We ran WC on YAlN2 in I41/amd and found that its calculated lowest direct bandgap is 1.083 eV. We ran r2SCANh on CdHg2STe2 in P3m1 (remark: doubtful: the run may have ended in a false, metastable or unconverged electronic or spin state) and found that its calculated band gap is 0.25 eV. When ZnCdTe2 in P3m1 (-2.25% uniaxial strain along [11-20]) is calculated with DFT (PBE), the conduction-band effective mass is 0.06 m_0. We ran DFT (PBE) on a free-standing 2D crystal of SnSTe and found that its work function Φ is 5.21 eV. When CoFe in R-3m is calculated with WC, the N(E) within ~0.4 eV of E_F is 1.238 states/eV per atom, the spin polarization around the Fermi energy is -39.85 % and the maximum site-projected spin moment is 2.512 μ_B. Experiment gives CoFe (Pm-3m) an ordered moment of 2.9 μB (for Fe). We ran r2SCAN+rVV10 on HfTe2 in P-3m1 and found that its enthalpy of formation is -0.98 eV/atom. When TiNiGeSi in Pm (uniaxial ε_[100] = +3%, ε_⊥ = 0) is calculated with DFT (PBEsol), the ⟨d_NN⟩ is 2.443 Å, the d_min(Si–first shell) is 2.360 Å and the longest Si–neighbour distance in the first coordination sphere is 2.892 Å. We ran r2SCAN meta-GGA on NbAg in P4/mmm (in the NbRu lattice) and found that its calculated band gap is 0.00 eV. When Ga3PSb2 in C2221 is calculated with DFT (PBE), the average volume per atom is 26.5 Å^3/atom. We ran DFT (PBE) on gamma-tungsten(VI) oxide (+0.8% (001) biaxial strain) and found that its hole effective mass (harmonic mean over directions) is 1.697 m_0. We ran r2SCAN meta-GGA on GaAl2B3P6 in P3m1 (remark: doubtful: the result may have an error that comes from the set-up or the analysis) and found that its average distance from the P site to the atoms in its nearest-neighbour shell is 2.160 Å. When Ga2AlAs2Sb in P3m1 is calculated with DFT-LDA, the K_0 is 66 GPa. We ran MACE-MPA-0 (machine-learned potential) on Ta3SnSe6 in P63/mcm and found that its K_0 is 58 GPa. We ran PBE+D3(BJ) on In4Te2SeS in P3m1 (-1% (0001) biaxial strain) and found that its lattice strain perpendicular to the (0001) planes is 0.842 %. We ran DFT (PBEsol) on PbSnPF in Amm2 (at p = 1 GPa) and found that its N(E) within ~0.2 eV of E_F is 0.257 states/eV per atom and its ⟨v_F⟩ is 5.553 10⁵ m/s. We ran PET-OMat-S (machine-learned potential) on TaNbN2 in Pmm2 and found that its average volume per atom is 11.0 Å^3/atom.